Calculated properties

β-Ga₂O₃ (#12), S_O-Li_Ga, charge -1, spin 1/2, on the Ga site with 4 O at a mean 1.84 Å and the O site with 3 Ga at a mean 1.91 Å, about Cs symmetry, nucleus: S with 2 Ga at 2.30 Å and 1 Li at 2.37 Å, part of the defect and with the most spin
functional: PBEsol on HSE06 geometries
remark: this charge is never the stable one
³³S nuclear quadrupole coupling constant: -27.2 MHz
site spin magnetisation (Voronoi-cell integration): 0.617 electrons

4H-SiC (#186), S_Si, 4H polytype, charge -1, spin 1/2, on the quasi-cubic site of Si, about Cs symmetry, nucleus: S with 3 C at 1.87 to 1.92 Å, part of the defect, 1.91 Å from the atom with the most spin
functional: PBEsol on HSE06 geometries
³³S nuclear quadrupole coupling constant: 43.4 MHz
site spin magnetisation (Voronoi-cell integration): 0.148 electrons

wurtzite ZnO, S_O-N_O, charge +2, spin 1/2, about C1 symmetry, nucleus: S with 1 N at 1.67 Å and 3 Zn at 2.33 to 2.38 Å, part of the defect, 1.67 Å from the atom with the most spin
functional: PBEsol on HSE06 geometries
³³S nuclear quadrupole coupling constant: 28.4 MHz
site spin magnetisation (Voronoi-cell integration): 0.305 electrons

diamond (C), S_C-S_C, charge -1, spin 1/2, about Cs symmetry, nucleus: S with 6 C at 1.66 to 2.10 Å and 1 S at 2.35 Å, part of the defect and with the most spin
functional: PBEsol on HSE06 geometries
³³S nuclear quadrupole coupling constant: 31.0 MHz
site spin magnetisation (Voronoi-cell integration): 0.243 electrons

baddeleyite-type HfO₂, S_O-Al_Hf, charge 0, spin 1/2, on the O site with 3 Hf at a mean 2.08 Å, about C1 symmetry, nucleus: S with 1 Al at 2.25 Å, 1 O at 2.28 Å and 3 Hf at 2.56 to 3.02 Å, part of the defect and with the most spin
functional: DD-PBE0 on HSE06 geometries
remark: this charge is never the stable one
³³S nuclear quadrupole coupling constant: -31.4 MHz
site spin magnetisation (Voronoi-cell integration): 0.475 electrons